Computed values

Formula & Space group & System & measured & Functional & Remark & Result \\
\hline
magnesium bismuth oxide Mg$_{4}$Bi$_{2}$O & I4/mmm, tetragonal & - & - & r²SCAN & doubtful: the gap is so narrow that the bands may be inverted & conduction-band effective mass 0.23 m0 \\
double perovskite NbLa$_{2}$LiO$_{6}$ & - & uniaxial [001] strain of -0.5% & - & PET-MAD-S 1.6+D3(BJ) (machine-learned potential) & - & mean atomic volume 12.5 Å³/atom \\
xenon & Im-3m, cubic & [001]–[110] shear strain: +3.6% & unstrained Xe (fcc, Fm-3m): exciton binding energy = 1.02 eV (Wannier series Rydberg, fitted for n >= 2); unstrained Xe (solid, Fm-3m): refractive index = 1.485 (at 589 nm, 80 K) & HSE06+BSE & - & binding energy of the lowest zero-momentum exciton 1.589 eV; photon energy of the first optically allowed exciton resonance 5.751 eV; refractive index at λ = 589 nm from the Bethe–Salpeter equation 1.596 \\
samarium chromium molybdenum oxide Sm$_{2}$CrMoO$_{8}$ & I-4m2, tetragonal & uniaxial [001] strain of +3% & - & r²SCAN & - & calculated bandgap energy 0.00 eV \\
intermetallic TaZr$_{4}$W$_{5}$ & P4/mmm, tetragonal & keeping the TaNb$_{4}$W$_{5}$ lattice & - & LAK & - & DOS near E$_{F}$ (about ±0.2 eV) 1.208 states/eV per atom \\
Ta2FeIr3 & Cmmm & - & - & r²SCAN & - & mean atomic volume 14.6 Å³/atom \\
intermetallic Rh$_{3}$NiCu$_{2}$ & P4mm, tetragonal & - & - & r²SCAN & - & calculated bandgap energy 0.00 eV \\
iron palladium silicide Fe$_{3}$Pd$_{4}$Si & I4/mmm, tetragonal & - & - & r²SCAN & not the ground state; doubtful: the cells may be in different spin or electronic states, so their differences needn't come from the stated change & degree of spin polarisation around E$_{F}$ 3.41 % \\